DFT results

zincite (OZn), Sn_Zn-Si_Zn pair, charge +2, atom: O with 1 Si at 1.62 Å and 2 Zn at 2.05 Å, 1.6 Å from the defect
functional: r2SCAN ΔSCF
remark: such values missed their lab check
O 1s core-electron binding energy shift (ΔCEBE) relative to the pristine lattice: 1.22 eV
initial-state contribution to the O 1s core-level shift relative to the perfect crystal: 0.95 eV
final-state relaxation contribution to the O 1s BE shift from the perfect-lattice value: 0.27 eV

single Ir adatom at an A-type step on Ir(111) with Zn in every other edge site
functional: transition-state theory on r2SCAN+rVV10
remark: this method missed its lab check on barriers; the adatom is metastable, as it's lower once it enters or rearranges the surface; the added element's arrangement is assumed
k_terrace per path for hopping (T = 25 °C): 85000 s⁻¹
k_terrace per path for hopping (T = 100 °C): 2.7e+06 s⁻¹
k_terrace per path for hopping (T = 250 °C): 1.4e+08 s⁻¹
k_terrace per path for hopping (T = 400 °C): 1.3e+09 s⁻¹